HISS predicts that a Si dangling bond back-bonded to three C atoms near the SiO2/4H-SiC(11-20) interface (0.8 Å into the 4H-SiC from interface 1, total charge 0, reaction: Si-H + H′2 → Si-H′ + HH′) (remark: one path at one site in one model; an end point may not be fully relaxed; the same calculation in HSE06 missed its lab check) has a forward barrier of 2.78 eV. DD-r2SCAN gives P on N's site in wurtzite AlN (space group P63mc) (net spin 0 μB at charge +2 and 1 μB at charge +1, in a metastable form at charge +2) (remark: a lower electronic state was found; such values missed their lab check) a vertical emission energy if radiative (electron capture at charge +2) of 2.43 eV and a vertical photoionization energy (hole release from charge +2) of 4.22 eV. DD-PBE0 on HSE06 geometries gives N on O's site next to Y on Al's site in alpha-Al2O3 (space group R-3c) (charge 0, spin 1/2, about C1 symmetry, nucleus: O with 4 Al at 1.86 to 1.98 Å, 2.63 Å from the atom with the most spin) an isotropic ¹⁷O hyperfine coupling a of -13.7 MHz, an axial ¹⁷O hyperfine coupling b (A∥ = a + 2b) of -5.21 MHz, a quadrupole coupling eQVzz/h of ¹⁷O of 2.29 MHz and a net spin on the atom (in its Voronoi cell) of 0.029 electrons. r2SCAN+rVV10 gives a gain peak (mostly the rock of CH3 bonded to N) in the infrared difference spectrum (after less before, reacting groups only, field normal to the surface, 20 cm-1 line width) of the step O-H* + Hf(NMe2)4 → O-Hf(NMe2)3* + HNMe2 on hydroxylated MgO(111), bridging OH density 13.1/nm² (cell covering 0.9 square nanometres) (remark: not checked against measurements; the product may have lower forms) an infrared intensity gained (per cell, as that of one line of the same height) of 12 km/mol. PBEsol at r2SCAN's lattice predicts that the zinc–fluorine complex (Zn(Ga)–F(N)) in alpha-GaN (charge state +1, Cs symmetry) has a mean distance from F to 3 Ga neighbours (for the defect's F) of 2.139 Å. r2SCAN with a full core hole predicts that an O atom (of a hydroxyl; neighbours Zn at 2.04 Å (which has 4 O), In at 2.20 Å (6 O), Zn at 2.25 Å (4 O); H at 0.965 Å; 0.97 Å from the defect) at interstitial H (charge +1; as a hydroxyl; nearest metals Zn at 2.6 Å, In at 2.7 Å, Zn at 2.8 Å, In at 2.9 Å and In at 3.2 Å) in amorphous In-Zn oxide (In:Zn = 5:1) (1 eV broadening, energy scale calibrated to ZnO's measured peak) (remark: such values missed their lab check; a learned potential made the glass) has an onset of the O K-edge absorption (where the cross-section reaches 0.25 Mb) of 533.31 eV, a centroid of the O K-edge absorption (over 528 to 548 eV) of 539.07 eV, a peak energy of the O K-edge absorption (1st of 2 peaks) of 535.6 eV and a peak energy of the O K-edge absorption (2nd of 2 peaks) of 545.4 eV. LAK on r2SCAN geometries predicts that an In atom (bonded to 6 O; 3.65 Å from the defect) at interstitial H (charge -1; as a hydroxyl; nearest metals Ga at 2.3 Å, Ga at 2.8 Å, Ga at 2.8 Å, Ga at 2.8 Å and Ga at 3.2 Å) in amorphous ternary oxide containing indium and gallium in a mole ratio of 1 to 5 (remark: such values missed their lab check, which had only other elements; a learned potential made the glass; the structure isn't a minimum in HSE06; metals trap two of the electrons, and in HSE06 such forms are almost never as stable as charge +1) has a quadrupole coupling C_Q of ¹¹⁵In of 154 MHz. r2SCAN+rVV10 gives the non-polar Pbcn phase of HfO2 with 12.5% of the cations replaced by Cr and 3.12% of the O sites vacant for charge compensation (fully relaxed Hf28Cr4O62 supercell, one special quasi-random structure) (remark: not checked against measurements) a shortest edge of the pseudocubic cell of 4.894 Å, a middle edge of the pseudocubic cell of 5.176 Å and a longest edge of the pseudocubic cell of 5.625 Å. DFT-PBEsol gives polar orthorhombic (Pca21) Hf0.75Zr0.25O2 with Sr on 3.12% of the cation sites and compensating vacancies on 1.56% of the O sites (stress-free, one quasi-random Hf23Zr8SrO63 cell, uniform polarization reversal with the polar and spacer layers swapping roles) (remark: not checked against measurements) an energy of the reversed state relative to the start, with the dopants left in place of 20.8 meV per formula unit and a spontaneous polarization (half the charge switched along c) of 49.4 μC/cm². HSE06 on r2SCAN geometries predicts that a Ga atom (with a share of the trapped electrons; neighbours O at 1.86, 1.88 and 1.90 Å; nearest metal In at 2.50 Å; 2.56 Å from the defect) at interstitial H (charge -1; as a hydroxyl; nearest metals Ga at 2.3 Å, Ga at 2.4 Å, Ga at 2.6 Å, Ga at 3.0 Å and In at 3.3 Å) in amorphous ternary oxide containing indium and gallium in a mole ratio of 1 to 2 (remark: such values missed their lab check; a learned potential made the glass; metals trap two of the electrons, and in HSE06 such forms are almost never as stable as charge +1) has a quadrupole coupling C_Q of ⁷¹Ga of 14.2 MHz and a field-gradient asymmetry η of 0.80. LDA on PBEsol geometries gives randomly distributed substitutional Ag on Al sites in Al (space group Fm-3m) (defect-to-lattice-site ratio 12.0:100) a density of states at the Fermi level of 0.38 states/(eV atom). DFT-HSE06 gives the vacancy–boron complex (V(C)–B(C)) in diamond (C) (net spin moment: 1 μB for charge 0, 2 μB for charge -1) a mass-weighted displacement ΔQ between the charge states (0/-1) of 0.52 amu^½ Å and a largest displacement of an atom between the charge states (0/-1) of 0.11 Å. r2SCAN+rVV10 gives the band of the Ge-H stretch of GeH bonded to Ge and two Si (one mode per cell) at the reacting site after the step O-H* + MoO2Cl2 → O-MoO2Cl* + HCl on Si0.5Ge0.5(100) with OH at each dimer's Si site and H at its Ge site, arranged on alternate sides of the dimer row (cell covering 1.2 square nanometres) (remark: not checked against measurements; one random arrangement of the alloy; the product may have lower forms) an infrared intensity (per cell, field normal to the surface) of 20 km/mol. DFT-PBEsol gives diffusion of the pair of substitutional Ni and a vacancy on Cu sites in bulk θ-CuAl2 (remark: not checked against measurements; a path might leave an antisite behind) a migration barrier of 1.51 eV. DFT-PBEsol gives a 4-atom Bi cluster on Ru(0001) covered by a full monolayer of H in fcc hollow sites (lowest-lying isomer found, unreacted with the support) (remark: the same calculation in r2SCAN+rVV10 missed its lab check; includes the adatoms' reaction with the surface's H) a binding energy per atom against isolated adatoms (positive if bound) of -0.14 eV and an energy to detach one atom as an isolated adatom of -0.31 eV. ωB97M-V/SMD//B3LYP-D4 with 12 explicit outer waters gives the deprotonation of [Cd(C3H2O4)(H2O)6] in water to give [Cd(C3H2O4)(OH)(H2O)4]⁻, H2O and H⁺ (ligand, in any protonation state: malonate) (remark: this method missed its lab check; the method's mean absolute error on like measurements is 1.6 log units) a pKa at 25 °C of 8.0 and a standard Gibbs energy of reaction at 25 °C of 45.6 kJ/mol. DD-r2SCAN predicts that the calcium–calcium complex (Ca(La)–Ca(La)) in rhombohedral perovskite LaAlO3 (charge-state-specific ground-state geometry) (remark: rough, as the host's stress is far from linear; the supercell may bias an open shell's anisotropy; not checked against measurements) has a lowest principal value of the elastic dipole (positive if it expands the crystal) (charge -1, Fermi level at the valence band top) of -11.0 eV, a middle principal value of the elastic dipole (positive if it expands the crystal) (charge -1, Fermi level at the valence band top) of -3.2 eV and a highest principal value of the elastic dipole (positive if it expands the crystal) (charge -1, Fermi level at the valence band top) of -0.8 eV. rev-vdW-DF2 on r2SCAN+rVV10 geometries gives the reaction Hf-O + H2 → Hf-H + H-O of one molecule with one Hf-O bond in HfAl2O5 (amorphous) (for one 2.09 Å bond chosen for a low-energy transition state, attacked Hf bonded to 6 O, leaving O bonded to 2 Al and 1 Hf at 99° and 111° to that bond) (remark: not checked against measurements; a learned potential made the glass; the search is unsure in glasses with a metal) an energy of the molecule beside the bond before it reacts (relative to the free gas and the empty glass) of 0.93 eV. LAK on r2SCAN geometries gives an H atom (neighbours Ga at 1.58 Å (which has 3 O); nearest O at 2.45 and 2.64 Å) at an O vacancy with one H 2.0 Å away (charge 0; as H on metal; the missing O was bonded to 2 Ga and 1 Zn; the metals nearest to the vacant site are Ga at 1.6 Å, Zn at 2.1 Å, Ga at 2.3 Å, Ga at 3.1 Å and Zn at 3.1 Å) in non-crystalline In–Ga–Zn oxide with [In]:[Ga]:[Zn] = 1:2:1 (remark: a learned potential made the glass; this form is never the stable one in HSE06) a net s spin on the atom (in its PAW sphere) of 0.009 electrons. HSE06 band edges on the r2SCAN+rVV10 line-up predicts that a metal-ferroelectric-metal stack of (001)-oriented P4mm BaTiO3 and Pt(001) electrodes at zero bias (film of 17 cation planes ending in BaO, fcc Pt taking the film's in-plane lattice, abrupt single-domain model, one complete Sr layer replacing the outermost cations at the top interface, top interface at the head of P) (remark: this method missed its lab check) has an electron barrier (interface that the polarization points away from) of 1.07 eV, an electron barrier (interface that the polarization points toward) of 0.96 eV, a hole barrier (interface that the polarization points away from) of 2.26 eV and a hole barrier (interface that the polarization points toward) of 2.37 eV. r2SCAN on HSE06 geometries gives the hydrogen–carbon complex (H(i)–C(N)) in BN (space group F-43m) (charge -1, spin 1/2, about Cs symmetry, nucleus: B with 1 C at 1.56 Å and 3 N at 1.58 to 1.59 Å, 2.16 Å from the atom with the most spin) (remark: this charge is never the stable one; in a test radical the isotropic part was over 25% off the all-electron value) an isotropic ¹¹B hyperfine coupling a of 26.4 MHz and an axial ¹¹B hyperfine coupling b (A∥ = a + 2b) of 2.02 MHz. r2SCAN ΔSCF on r2SCAN+rVV10 geometries gives a C atom (bonded to 3 H and C; one of 4 alike) of intact adsorbed Hf(NEtMe)4 on clean NiSi(010) surface (indexed in Pnma with b as the shortest axis) (adsorption density 0.44 nm⁻²) (remark: not checked against measurements; the thin slab distorts; the surface is metastable, as it has a lower form) an initial-state part of the C 1s shift (relative to C bonded to 3 H and C in gaseous Hf(NEtMe)4, after adding the adsorbate-free surface's work function) of 1.73 eV. DFT (LDA) gives Y,P-codoped polar orthorhombic HfO2 (Pca2₁) with 6.25% Y and 6.25% P on the cation sites (stress-free, one Hf28Y2P2O64 SQS, monodomain, 1 = long axis, 3 = polarization direction with fluorite as the nonpolar reference) (remark: not checked against measurements) an elastic constant C11 of 314 GPa, an elastic constant C22 of 334 GPa, an elastic constant C33 of 359 GPa, an elastic constant C23 of 119 GPa, an elastic constant C13 of 122 GPa and an elastic constant C12 of 127 GPa. HSE06 ΔSCF gives a Si atom (bonded to 1 O at 1.63 Å, 2 N at 1.71 to 1.72 Å and 1 Si at 2.42 Å; 1.4 Å from the defect's centre; 1.0 Å into the amorphous Si4O5N2 from the interface) at an N vacancy (charge 0; spin moment 1 μB; 0.4 Å into the amorphous Si4O5N2 from the interface) in a stack of Si4O5N2/Si(001) stack (remark: atoms' shifts narrowly missed their lab check; one small model of the interface; the mean of any spin-split line; the frozen core made Si's shifts 12% too large in test molecules; includes this model's interface dipole) a core-level Si 2p binding-energy shift (relative to the mean line inside the Si without the defect) of 2.07 eV.